DFT results

titanium antimonide (Ti11Sb5) [C2], neutral interstitial nitrogen atom (N_i), 32-atom simulation cell
functional: GAM
density of states N(E) averaged over approximately EF ± 0.4 eV: 0.941 states/eV per atom

NbRh3 [Pm-3m], Sb substituting for Nb, 11.1% Sb
functional: GGA-PBEsol
density of states N(E) averaged over approximately EF ± 0.4 eV: 0.635 states/eV per atom

Zr2InN [P63/mmc], Sn substituting for In, 1 in 8
functional: DFT-LDA
density of states N(E) averaged over approximately EF ± 0.4 eV: 0.406 states/eV per atom

Sr3Pt intermetallic [P312], gold substituting for platinum (Au_Pt), 1 out of 6
functional: r²SCAN
density of states N(E) averaged over approximately EF ± 0.4 eV: 0.648 states/eV per atom

TiV5Sb2 [P-4m2], neutral Ti-on-V antisite (site 1 of 2), 32-atom cell
functional: BLYP
density of states N(E) averaged over approximately EF ± 0.4 eV: 1.191 states/eV per atom

barium bismuth oxide (Ba7Bi3O2) [I4/mmm], neutral oxygen monovacancy (V_O), 24-atom simulation cell
functional: HSE
density of states N(E) averaged over approximately EF ± 0.4 eV: 0.539 states/eV per atom

Au9Ag2Sn intermetallic [P4/mmm], neutral antisite silver on the gold sublattice (Ag_Au) (site 3 of 4), 24-atom simulation cell
functional: r2SCAN+SOC
density of states N(E) averaged over approximately EF ± 0.4 eV: 0.331 states/eV per atom

strontium manganese copper arsenide (Sr2MnCu3As4) [P-4m2], silicon substituting for arsenic (Si_As) (site 2 of 3), 1 out of 16
functional: r²SCAN
remark: not the ground state
density of states N(E) averaged over approximately EF ± 0.4 eV: 0.208 states/eV per atom
degree of spin polarisation around EF: 16.46 %
total spin moment per cell: 19.31 μ_B
highest spin moment of any atom: 4.242 μ_B

lithium strontium iridium oxide (LiSr3IrO6) [R-3c], cobalt substituting for iridium (Co_Ir), 1 out of 4
functional: GGA-PBEsol
density of states N(E) averaged over approximately EF ± 0.4 eV: 0.373 states/eV per atom
degree of spin polarisation around EF: -54.50 %
total spin moment per cell: 7.997 μ_B
highest spin moment of any atom: 1.043 μ_B

Y8CoAu2 intermetallic [C2/m]
functional: r²SCAN
density of states N(E) averaged over approximately EF ± 0.4 eV: 0.825 states/eV per atom

Ag12CuIn3 intermetallic [P4/mmm], neutral interstitial oxygen atom (O_i), 32-atom simulation cell
functional: HSE
density of states N(E) averaged over approximately EF ± 0.4 eV: 0.257 states/eV per atom

Hf4BN3 [Pm-3m], neutral nitrogen self-interstitial (N_i), 32-atom simulation cell
functional: TPSS
density of states N(E) averaged over approximately EF ± 0.4 eV: 0.245 states/eV per atom

Y8NSe3S3 [R-3m], neutral S-on-Se antisite, 30-atom cell
functional: HSE
density of states N(E) averaged over approximately EF ± 0.4 eV: 0.296 states/eV per atom

MgLa2Al intermetallic [P4/mmm]
functional: GGA-PBEsol
density of states N(E) averaged over approximately EF ± 0.4 eV: 0.839 states/eV per atom

W2TiMoSe8 [Cm], Nb substituting for W (site 2 of 2), 1 in 4
functional: r2SCAN+D3(BJ)-ATM
density of states N(E) averaged over approximately EF ± 0.4 eV: 0.436 states/eV per atom

CaMg14Hf intermetallic [P-6m2]
functional: HSE
density of states N(E) averaged over approximately EF ± 0.4 eV: 0.460 states/eV per atom